DFT results

With HSE06 ΔSCF on r²SCAN+rVV10 geometries, we obtain for an O atom (in CHO2; bonded to C, and to 2 Zn of the surface) of reacted HCOOH (split into CHO2 (on Zn) and H (on O)) on fluorinated wurtzite ZnO(10-10), with 11.9 F per nm² (coverage 0.75 per nm²) (remark: not checked against measurements; the surface is metastable, as it has a lower form; other products may be lower) an O 1s core-level shift with respect to C-bound O in gaseous HCOOH of 0.03 eV.